DFT results

Calculations on ScAlGa2O6 (Cm) with HSE03 (remark: doubtful: it includes the strain energy of another functional's geometry) yield an enthalpy of mixing ΔH_mix from the Cm end members ScGa3O6 and ScAl3O6 of -8.130 meV/atom.